Simulation summary

Formula, Space group, System, Method, Remark, Result
Sn₄Ge₄SeTe₇, Cm, under biaxial strain of -1.5% in the (100) plane, r2SCAN, -, strain energy 2.795 meV atom⁻¹; ⟨σ_∥⟩ (tension positive) -0.970 GPa
Hf₂N, P4₂/mnm, uniaxial strain ∥ [001]: +2%, CHGNet 0.3.0 (machine-learned potential), -, "strain energy 2.448 meV atom⁻¹; uniaxial stress (+ tensile, − compressive) 2.309 GPa"
ScLaBiFeO₆, R3, under biaxial strain of +2.4% in the (0001) plane, SevenNet-l3i5+D3(BJ) (machine-learned potential), -, strain energy 12.53 meV atom⁻¹; ⟨σ_∥⟩ (tension positive) 6.555 GPa
HfZrSnS6, P3m1, +1% biaxial strain in the (0001) plane, PET-OMAD-S+D3(BJ) (machine-learned potential), -, strain energy 2.017 meV atom⁻¹; ⟨σ_∥⟩ (tension positive) 1.554 GPa
SrZrO3, Cmcm, "-2.25% biaxial strain in the (001) plane, other dimensions held", CHGNet 0.3.0 (machine-learned potential), -, strain energy 14.49 meV atom⁻¹; ⟨σ_∥⟩ (tension positive) -7.434 GPa
AlNbO₄, Cmmm, uniaxial strain ∥ [001]: +3%, LDA, -, "strain energy 11.01 meV atom⁻¹; uniaxial stress (+ tensile, − compressive) 11.68 GPa"
GeBr4, P-43m, +4.5% biaxial strain in the (001) plane, rev-vdW-DF2, -, strain energy 3.785 meV atom⁻¹; ⟨σ_∥⟩ (tension positive) 0.364 GPa
MgPd₃, Cmmm, uniaxial strain ∥ [001]: -2.4%, MACE-MPA-0 (machine-learned potential), -, "strain energy 2.305 meV atom⁻¹; uniaxial stress (+ tensile, − compressive) -2.095 GPa"
SrPbSiGeO₆, Pmmm, under biaxial strain of -1.5% in the (001) plane, PET-OMAD-S (machine-learned potential), -, strain energy 6.843 meV atom⁻¹; ⟨σ_∥⟩ (tension positive) -7.160 GPa
SbGaSe₂Te, -, "two-dimensional crystal, +0.5% equibiaxial in-plane strain", MACE-MPA-0 (machine-learned potential), -, "strain energy 0.332 meV atom⁻¹; average in-plane stress σ_2D (+ tensile, − compressive) 0.381 N/m"
Fe₂Co₂PtNi, Amm2, under biaxial strain of +2.4% in the (010) plane, PBEsol, doubtful, strain energy 10.28 meV atom⁻¹
CoZnAsBr, R3m, -2.4% biaxial strain in the (0001) plane, PET-MAD-S 1.6 (machine-learned potential), -, strain energy 5.976 meV atom⁻¹; ⟨σ_∥⟩ (tension positive) -1.893 GPa